Computed values

Calculations on BaSrPt [P3m1] with r2SCAN+rVV10 yield an ε″ (interband, 3 eV) of 5.3 and an ε″ (interband, 5 eV) of 5.4.
With DFT-r2SCAN, we obtain for Fe7Ni2 [P-3m1] a net magnetization of 2.38 T and a spin polarization of the density of states at the Fermi level of -52 %.
Calculations on Fr₂AmF₆ (francium americium fluoride) [P3̄m1] with DFT-r2SCAN yield a number of 6d electrons per americium atom in filled states of 1.2, a barycentre of the filled part of the Am 6d band referenced to the valence band edge E_v of -3.99 eV, a number of 5f electrons per americium atom in filled states of 5.7, a barycentre of the filled part of the Am 5f band referenced to the valence band edge E_v of -1.18 eV, a number of 2p electrons per fluorine atom in filled states of 5.5 and a barycentre of the filled part of the F 2p band referenced to the valence band edge E_v of -3.07 eV.
Calculations on PtTi3Se6 [R-3] with DFT-r2SCAN yield a computed electronic band gap E_g with SOC included of 0.00 eV.
With DFT-r2SCAN, we obtain for Ba₂YRuO₆ (barium yttrium ruthenium oxide) [Fm3̄m] an energy above the convex hull of 0.0 meV atom⁻¹, a cohesive energy of 5.91 eV/atom and a density ρ of 6.40 g/cm^3.
With r2SCAN+U+rVV10, we obtain for RbLi₂MnCl₆ (rubidium lithium manganese chloride) [P1] an atomic volume of 23.6 A^3/atom.
Calculations on the Sc-Mg-Zn compound ScMgZn₁₇ [R3m] with DFT-r2SCAN yield a shortest Zn–Zn bond length of 2.49 Å, a nearest-neighbour bond length d(Mg–Zn) of 2.97 Å and a nearest-neighbour bond length d(Sc–Zn) of 3.02 Å.
Calculations on MgHf₂S₄ (magnesium hafnium sulfide) [C2/m] with DFT-r2SCAN yield a C46 of -1.0 GPa.